Calculated properties

According to r2SCAN+rVV10, Nb2RuNi (No. 123) (in the unit cell of W2RuNi) has a net magnetic moment of 0.00 μB per atom.